First-principles data

1. the gas-phase dissociative electron attachment e⁻ + OEt → HCHO + CH3⁻, parent molecule: ethoxyl radical: ωB97M-V//ωB97X-D3(BJ) (remark: not checked against measurements; a structure keeps a stray imaginary mode) thermochemical threshold energy at 0 K 0.56 eV